HSE gives β′-MoO3 a lattice thermal conductivity in its best direction at 300 K by the Boltzmann equation in HSE06 of 7.63 W/(m K).
GGA-PBEsol predicts that the ZrGe2 (1 3 1) surface (No. 63) has a work function of 4.30 eV.
r²SCAN predicts that Li2PdGa (F-43m) has a spin polarisation of the current, negative for the minority spin of 0.00 %, a lowest plasma frequency of any direction of 7.60 eV, a highest plasma frequency of any direction of 7.60 eV, a resistivity times mean free path of 8.3 10⁻¹⁶ Ω m², a resistivity times mean free path, along the best axis of 8.3 10⁻¹⁶ Ω m² and a resistivity times mean free path, along the worst axis of 8.3 10⁻¹⁶ Ω m².
r²SCAN predicts that the Pd2Al (0 0 1) surface (No. 62) has a surface energy of 1.74 J/m2.
Boltzmann equation in r2SCAN predicts that Cu2HgSiS4 (Pmn21) has a share of the lattice thermal conductivity that is tunnelling between modes at 300 K by the Boltzmann equation in r2SCAN of 10.00 %, a mean width of the phonons, as a share of their frequency, at 300 K by the Boltzmann equation in r2SCAN of 4.10 % and a mean lattice thermal conductivity at 300 K by the Boltzmann equation in r2SCAN of 1.45 W/(m K).
r2SCAN, of the electrons alone, at long wavelengths gives ordered In0.5Al0.5N (No. 33) a birefringence of 0.067 and a refractive index of 2.343.
GGA-PBEsol predicts that Ca2SiSe4 (Pnma) (temperature: 300) has a lattice thermal conductivity along c at 300 K by the Boltzmann equation in PBEsol of 2.33 W/(m K).
r²SCAN gives Mn6AlGe (No. 12) a formation energy of -0.16 eV/atom.
r2SCAN+U predicts that perovskite DyCrO3 (remark: 4f moments left out) has a largest atomic moment of 2.37 μB, a magnetisation of 0.00 T and a lead of parallel spins over the best other order of -25 meV per magnetic atom. As measured, it has an ordered moment of 9.6 μB (orthorhombic perovskite, for Dy, neutron diffraction).
r²SCAN gives LaRhGa4 (Cmcm) a volume of 19.1 Å³/atom.
r²SCAN gives the (210) surface of AcAlO3 (Pm-3m) a surface energy of 1.62 J/m2.
r²SCAN predicts that ordered PdSe0.5S0.5 (No. 77) has a bulk modulus of 112 GPa.
Boltzmann equation in r2SCAN+rVV10 gives Ba3CeTe7 (No. 44) a share of the lattice thermal conductivity that is tunnelling between modes at 300 K by the Boltzmann equation in r2SCAN of 21.89 %, a ratio of the best direction's lattice thermal conductivity to the worst's at 300 K by the Boltzmann equation in r2SCAN of 1.44, a lattice thermal conductivity in its worst direction at 300 K by the Boltzmann equation in r2SCAN of 0.51 W/(m K), a mean width of the phonons, as a share of their frequency, at 300 K by the Boltzmann equation in r2SCAN of 4.06 % and a mean lattice thermal conductivity at 300 K by the Boltzmann equation in r2SCAN of 0.60 W/(m K).
r²SCAN gives TaFeAs (Pnma) a chroma C* of 1, a lightness L* of 77.3, a redness a* of 0.00, a yellowness b* of 1, a least plasma energy over polarisations of 1.42 eV and a ratio of the second-greatest to the greatest of the three principal plasma energies of 0.90.
PBEsol+DMFT at 600 K with no U on the anions, paramagnetic, at long wavelengths gives MnAs2O6 (No. 162) a long-wave refractive index by DMFT of 2.02.
r²SCAN predicts that the Zr3GaO (0 1 0) surface (No. 63) has a work function of 3.51 eV.